First-principles data

chromium at the (11-24)[1-100] symmetric tilt grain boundary in hcp ruthenium (one solute atom per 0.65 nm²) was studied in PBEsol (remark: the same calculation in r2SCAN missed its lab check), where its segregation energy from a substitutional site in bulk Ru (negative if bound) (most stable site) equals -0.42 eV.